Computed values

PET-OMAD-S (machine-learned potential) gives HfSi$_{2}$N$_{4}$ in Cc, No. 9 a volume of 11 Å3/atom.
rev-vdW-DF2 predicts that In$_{2}$TeSe in P4/mmm, No. 123 has a volume of 26 Å3/atom.